Computed values

tetragonal ZrCo$_2$Ge$_2$ (I4/mmm, No. 139) by PET-OMat-S (machine-learned potential) (remark: without LO-TO splitting) => ω$_{max}$(Γ) 323 cm⁻¹
tetragonal InNaBr$_4$ (I-4, No. 82) by DFT (r2SCAN) => conduction-band effective mass 0.68 mₑ
BeCd3STe3 (R3m) by PET-OMat-S (machine-learned potential) => lowest optical-branch frequency at the BZ center (negative for an imaginary mode) 27.11 cm⁻¹
tetragonal TaAsO$_5$ (P4/nmm, No. 129), -1.2% uniaxial strain along [110] by DFT (r2SCAN) => cell volume per atom 12.7 Å³ per atom
W6MoRh (Cmmm) by SevenNet-l3i5 (machine-learned potential) => B$_0$ 289 GPa
triclinic Si$_5$Ge$_3$ (P1, No. 1) by PET-OMat-S (machine-learned potential) => highest Γ-point phonon frequency of the simulation cell 423.9 cm⁻¹, ΔE$_{mix}$ vs. Ia-3 Si and Ia-3 Ge 27.43 meV/atom
Ca4PBiBr2 (P2/m) by hybrid DFT (HSE06) => cell volume per atom 30.4 Å³ per atom
hexagonal SnCo$_3$CaGe (P-6m2, No. 187), on the lattice of CaRh3SnGe by PBEsol+SOC => calculated bandgap energy 0.00 eV
rutile MoO$_2$ by DFT (r2SCAN) (remark: doubtful) => maximum site-projected spin moment 1.365 μ_B
tetragonal Al$_2$S$_2$Te (I4$_1$md, No. 109) by DFT (PBEsol) (remark: doubtful: two programs disagree under PBEsol) => cell volume per atom 24.8 Å³ per atom
ZnSm2Y (P4mm) by PET-OMat-S (machine-learned potential) (remark: without LO-TO splitting) => ω$_{max}$(Γ) 129 cm⁻¹
CaScPt2 (Amm2) by DFT (r2SCAN) => theoretical density 9.648 g cm⁻³, ⟨d$_{NN}$⟩ 2.809 Å, mean bond length at the Sc site for 7-fold coordination 2.887 Å